{"formula": "bixbyite In2O3", "sg": "Ia-3", "case": "C on O's site next to Ga on In's site, charge +3, spin 1/2, on the In site with 6 O at a mean 2.19 Å, about C1 symmetry, nucleus: In with 5 O at 2.06 to 2.17 Å, 3.53 Å from the atom with the most spin", "xc": "HSE06", "remark": "probably depends on the cell's size; the isotropic part lacks core polarization", "principal ¹¹⁵In hyperfine coupling constant of smallest magnitude [MHz]": 601, "¹¹⁵In A-tensor principal component (middle in magnitude) [MHz]": 602, "A(¹¹⁵In) principal value (largest in magnitude) [MHz]": 622}